DFT results

Zr2Ni2GeSb (space group I-42d), (110) surface, 8.4 Å film by HSE06 → work function 4.15 eV
Co4Ru2NiPdCu6 (space group Amm2) by r²SCAN → density 9.782 g/cm³, mean distance to the nearest neighbour 2.524 Å, lattice constant a 3.649 Å, lattice constant b 3.642 Å, lattice constant c 25.15 Å, mean distance from Ni to its 12 nearest neighbours 2.576 Å
Pd4In3 (space group R-3), zinc dopant on an indium site, 1 in 12 by PBEsol → substitution energy 0.10 eV
Zr2PtAu3 (space group P4mm), Mo substituting for Zr (next to 6 Au and 4 Pt), 1 in 8 by r2SCAN+rVV10 → substitution energy 3.31 eV
lanthanum lutetium oxide (space group C2/m) by PBEsol+D3(BJ) (remark: doubtful) → hole mass (harmonic mean over directions) 2.165 m_e
MnNi5 (space group Cmmm), (010) surface, 5.2 Å film by PBEsol → surface energy 2.62 J/m2
MgNiSi (space group I4/mmm), Ge substituting for Si, 1 in 10 by HSE06 (remark: doubtful: it includes the strain energy of another functional's geometry) → substitution energy 0.12 eV
BaMgAsF (space group P4/nmm), (100) surface, 10.9 Å film by r²SCAN → surface energy 0.82 J/m2
Ag2MoBr6 (space group R-3), 2D sheet, 2 layers by r²SCAN → theoretical band gap 0.00 eV
Au8Sn (space group I4/mmm) by HSE06 (remark: doubtful: it includes the strain energy of another functional's geometry) → formation energy -0.01 eV/atom
TiSi4C5 (space group I-4), neutral titanium-site vacancy, 40-atom cell by PBEsol → net spin moment of the cell 2 μB, largest spin moment on one atom 0.258 μB
Ag4SbSe4 (space group C2/m), (110) surface, 11.0 Å film by HSE06 (remark: doubtful: it includes the strain energy of another functional's geometry) → surface energy 0.07 J/m2
GaAl2N3 (space group P31m), neutral Al vacancy (site 2 of 2), 36-atom cell by PBEsol+SOC → net spin moment of the cell 2.999 μB, largest spin moment on one atom 0.438 μB, largest orbital moment on one atom, in size 0.001 μB
Fe6Pt2PdNi (space group P4mm) by r²SCAN → formation energy -0.16 eV/atom
ordered W0.25Mo0.75C (space group Pmn2_1), (100) surface, 5.8 Å film by PBEsol → work function 4.42 eV
Cs2CeI6 (space group Fm-3m) by PBEsol → lattice constant a 11.74 Å, density 4.788 g/cm³, mean distance to the nearest neighbour 3.247 Å, shortest distance between two atoms 2.988 Å
Rb4CdP2 (space group R-3m), silicon dopant on a phosphorus site, 1 in 8 by r²SCAN → net spin moment of the cell 1 μB, largest spin moment on one atom 0.202 μB
HfTi4Al2C3 (space group R3m), Nb substituting for Hf, 1 in 4 by WC → density of states within about 0.4 eV of the Fermi level 0.354 states/eV per atom
SnZrCl6 (space group R-3), neutral tin-site vacancy, 32-atom cell by PBEsol → mean outward shift of the defect site's first shell of neighbours 0.060 Å, largest shift of a host atom 1.084 Å
MgLa4Ag2Cu (space group C2/m) by r2SCAN+D4 → density of states within about 0.4 eV of the Fermi level 0.974 states/eV per atom
Ag2CrO2 (space group P-3m1), (10-10) surface, 5.0 Å film by HSE12s → largest spin moment on one atom 2.537 μB
YMoN3 (space group Pmc2_1), (110) surface, 12.1 Å film by HSE06 → ionization energy 6.63 eV
SrYF5 (space group C2/c), cadmium dopant on an yttrium site, 1 in 4 by PET-OMat-S (machine-learned potential) → substitution energy 10.12 eV
Ga2SeS (space group Cm), neutral Ga vacancy (site 6 of 6), 36-atom cell by r2SCAN+D3(BJ) → mean outward shift of the defect site's first shell of neighbours -0.288 Å, largest shift of a host atom 1.219 Å
YScAgCu (space group P4mm), neutral yttrium-on-scandium antisite, 32-atom cell, from the pure elements by r2SCAN+SOC (remark: doubtful: it includes the strain energy of another functional's geometry) → formation energy 0.07 eV
barium vanadium sulfide, (110) slab, about 11 Å thick, with Te for the outermost S by PBEsol → density of states within about 0.2 eV of the Fermi level 0.602 states/eV per atom, spin polarisation near the Fermi level 71.89 %, largest spin moment on one atom 0.507 μB
Co2Ni3Pt5Cu6 (space group P1) by EAM (force field) → bulk modulus 169 GPa
Hf2RhAu3 (space group P4mm), (110) surface, 4.9 Å film by r2SCAN+SOC (remark: doubtful: it includes the strain energy of another functional's geometry) → surface energy 1.47 J/m2
SnF3 (space group Fm-3m), lead dopant on a tin site (site 2 of 2), 1 in 8 by HSE06 (remark: doubtful: it includes the strain energy of another functional's geometry) → substitution energy -0.68 eV
In2Ga4As3Sb3 (space group P31m), (10-10) surface, 6.4 Å film by r2SCAN+SOC (remark: doubtful: it includes the strain energy of another functional's geometry) → surface energy 0.53 J/m2
Hf2Pt2InSb (space group I-42d) by PBEsol → hole mass (harmonic mean over directions) 0.418 m_e, shear modulus (Hill average) 66.17 GPa, Young's modulus (Hill average) 173.0 GPa, elastic constant C11 223.8 GPa, elastic constant C12 112.8 GPa
Nb3V2Ru3 (space group Amm2) by r²SCAN → formation energy -0.29 eV/atom